Computed values

Task: estimate the PBEsol result for a neutral aluminum-site vacancy (10-fold site) in Ca3Ag4Al7 in P-1 (28 atoms per supercell, pure elements as reference).
Answer: energy of formation 1.42 eV

Task: estimate the r²SCAN+SOC result for La2AuGe in Fm-3m.
Answer: average DOS within approximately ±0.2 eV of the Fermi level 1.212 states/eV per atom and avg. Fermi velocity vF 2.291 10⁵ m/s